DFT results

formula; symmetry; method; remark; ΔHf [eV atom⁻¹]
SnSrLa2O6; R-3; PBEsol+D3(BJ); -; -2.96
Hf4CN3; Cmmm; vdW-DF3-opt1; doubtful: it includes the strain energy of another functional's geometry; -1.84
Al3NiPtPdZr3; P-6; r²SCAN; -; -0.88
InAl3Sb4; P3m1; GGA-PBEsol; -; -0.08
Fe6SiGe2; P-62m; r²SCAN; -; -0.08
K2HfWO6; Fm-3m; GGA-PBEsol; -; -2.67
AlCu2Pt; F-43m; RPA@r²SCAN; -; -0.48
Al3InN2As2; P3m1; GGA-PBEsol; -; -0.30
AlCu4Ti; F-43m; PET-MAD-S 1.6 (machine-learned potential); -; -0.15
SnK2Br4; C2/m; HSE; -; -1.45
Ti3ZrN4O2; Cm; MACE-MPA-0 (machine-learned potential); -; -1.99
SnAuY; P63mc; r²SCAN+SOC; -; -0.95